DFT results

| compound | space group | system | theory | result |
|---|---|---|---|---|
| YScGaN3 | Imm2 | - | PBEsol | longest Y–X distance (X = first-shell neighbor) 2.375 Å |
| YNbO4 | P2/c | +1.6% biaxial strain in the (001) plane | PBEsol | longest Y–X distance (X = first-shell neighbor) 2.490 Å; out-of-plane strain normal to (001) -1.153 % |
| Y2Sc3N5 | C2/m | -3% uniaxial strain along [100] | PBEsol | longest Y–X distance (X = first-shell neighbor) 2.435 Å; average transverse strain 0.649 % |
| YSc6InN8 | C2/m | under biaxial strain of +1.5% in the (001) plane | PBEsol | longest Y–X distance (X = first-shell neighbor) 2.377 Å; out-of-plane strain normal to (001) -0.814 % |
| Y2TaNbO8 | C222 | -1.2% uniaxial strain along [001] | PBE | longest Y–X distance (X = first-shell neighbor) 2.163 Å; average transverse strain 0.501 % |
| YSc2AlN4 | C2/m | -1% biaxial strain in the (100) plane | PBE | longest Y–X distance (X = first-shell neighbor) 2.335 Å; out-of-plane strain normal to (100) 0.467 % |
| YPd3N2I2 | Cc | -3% biaxial strain in the (001) plane | PBE | longest Y–X distance (X = first-shell neighbor) 2.311 Å; out-of-plane strain normal to (001) 2.047 % |
| FeB-type YNi | Pnma | -1.6% biaxial strain in the (001) plane | PBEsol | longest Y–X distance (X = first-shell neighbor) 2.975 Å; out-of-plane strain normal to (001) 2.061 % |